{"formula": "ScAlN2", "sg": "P-4m2", "case": "biaxially strained by +1% in the (001) plane", "xc": "DFT (PBEsol)", "strain normal to the (001) plane [%]": -1.321}
{"formula": "tetragonal BaCu2S2", "case": "biaxially strained by -3% in the (001) plane", "xc": "DFT (PBEsol)", "remark": "doubtful", "strain normal to the (001) plane [%]": 2.870}
{"formula": "tetragonal rutile SnO2", "case": "biaxially strained by +0.75% in the (001) plane", "xc": "DFT (PBEsol)", "strain normal to the (001) plane [%]": -0.516}